First-principles data

| Formula | Symmetry | System | measured | Functional | Remark | Result |
|---|---|---|---|---|---|---|
| O2 Si1 | P21 | (100) facet, slab thickness = 13.0 Å | O2 Si1 (phase not stated): mean surface energy = 0.2577 J/m² (powder, filler surface in air, sum of dispersion and polar components, gravimetric wetting measurement) | LDA | doubtful: it includes the strain energy of another functional's geometry | specific surface energy 1.83 J m⁻² |
| ordered CsCl0.5Br0.5 | P4/mmm | neutral vacant chlorine site (Va_Cl), biaxially strained by +1.2% in the (001) plane, cell of 32 atoms | - | PBEsol | - | average outward movement of the atoms coordinating the defect site 0.042 angstrom; maximum atomic displacement in the host lattice 0.043 angstrom |
| rock-salt NbC | Fm-3m | (110) surface, 11.0 Å film | - | PBE | - | density of states within about 0.2 eV of the Fermi energy 0.385 states/eV per atom |
| Pt1 Sb2 | P-3m1 | - | Pt1 Sb2 (pyrite, Pa-3): band gap = 0.11 eV | optB88-vdW | - | theoretical E_gap 0.00 eV |